DFT results

We ran rev-vdW-DF2 on SiCl adsorbed on IrSi(011) with Si termination (axes b < a < c) (A = 1.57 nm²) (remark: at best metastable in rev-vdW-DF2) and found that its surface work function at 8.9 adsorbates/nm² is 5.59 eV and its mean Bader charge per adsorbate at 8.9 per nm² is 0.24 e.